| formula | space group | system | method | remark | highest phonon wavenumber at q = 0 (without LO–TO splitting) [cm⁻¹] |
|---|---|---|---|---|---|
| LuFe2CoC | P4/mmm | - | GGA-PBEsol | without LO-TO splitting | 579 |
| Eu<sub>4</sub>MgSr | No. 123 | - | r²SCAN | without LO-TO splitting | 175 |
| AgCu<sub>2</sub>InPd<sub>2</sub> | No. 187 | - | SevenNet-l3i5 (machine-learned potential) | without LO-TO splitting | 200 |
| CuGe<sub>2</sub>PdSr | No. 119 | - | MACE-MPA-0 (machine-learned potential) | without LO-TO splitting | 177 |
| CoIn<sub>8</sub>Sc<sub>2</sub> | No. 123 | - | MACE-MPA-0 (machine-learned potential) | without LO-TO splitting | 189 |
| Cd<sub>2</sub>Hg<sub>4</sub>S<sub>3</sub>Se<sub>3</sub> | No. 8 | - | Stillinger-Weber (force field) | without LO-TO splitting | 354 |
| Ba<sub>4</sub>Br<sub>10</sub>Ge | No. 87 | - | PET-OMat-S (machine-learned potential) | without LO-TO splitting | 121 |
| Ta4Mo3 | R3m | - | EAM (force field) | without LO-TO splitting | 216 |
| GaIn<sub>2</sub>N<sub>3</sub> | No. 115 | - | PET-OMAD-S+D3(BJ) (machine-learned potential) | without LO-TO splitting | 629 |
| CCrN<sub>2</sub>V<sub>2</sub> | No. 139 | - | GGA-PBEsol | not the ground state; without LO-TO splitting | 731 |
| Pb<sub>7</sub>STe<sub>6</sub> | No. 166 | - | PET-OMAD-S (machine-learned potential) | without LO-TO splitting | 181 |
| ScMnPb | P4/nmm | - | r²SCAN | doubtful; without LO-TO splitting | 212 |
| C<sub>22</sub>H<sub>18</sub>O<sub>2</sub> | No. 2 | at 2 GPa | r2SCAN+D3(BJ) | without LO-TO splitting | 3260 |
| Tl<sub>6</sub>Zr | No. 225 | - | GGA-PBEsol | without LO-TO splitting | 130 |
| Ba2CoNiSb2 | P-6m2 | - | MACE-MPA-0 (machine-learned potential) | without LO-TO splitting | 166 |
| CdGa<sub>2</sub>Sc<sub>2</sub> | No. 127 | - | HISS | without LO-TO splitting | 266 |
| CH<sub>4</sub>N<sub>2</sub>O | No. 18 | at 0.5 GPa | rVV10 | without LO-TO splitting | 3479 |
| CuPd<sub>9</sub>Sn<sub>2</sub> | No. 123 | - | PET-OMat-S (machine-learned potential) | without LO-TO splitting | 201 |
| CsHgZn3As3 | Pmm2 | - | GGA-PBEsol | without LO-TO splitting | 205 |
| monoclinic C5H5ClIAs | P21/m | 1 GPa | HSE06+D3(BJ) | without LO-TO splitting | 3226 |
| SeSiTi | No. 129 | in the unit cell of ZrSiSe | PET-OMAD-S (machine-learned potential) | without LO-TO splitting | 326 |
| Hg<sub>2</sub>S<sub>2</sub>Se<sub>3</sub>Zn<sub>3</sub> | No. 44 | - | GGA-PBEsol | without LO-TO splitting | 291 |
| ZrNb9 | P4/mmm | - | SevenNet-l3i5 (machine-learned potential) | without LO-TO splitting | 190 |
| C8H2I4O4 | C2/m | - | r2SCAN+D3(BJ) | without LO-TO splitting | 2681 |